DFT results

[r2SCAN+rVV10] clean Cu(110) surface, reaction Hf(NMe2)4 → Hf(NMe2)3* + NMe2* (Hf(NMe2)4 = tetrakis(dimethylamido)hafnium) at a full inhibitor layer of aniline (bound by aniline → C6H6N* + ½ H2; 3.7 per nm²), less one molecule per cell,, 1.08 nm² cell: Bader charge of the reacting Cu atom at the transition state = 0.24 e, Bader charge of the reacting Hf atom at the transition state = 2.41 e, Bader charge of the reacting N atom at the transition state = -1.12 e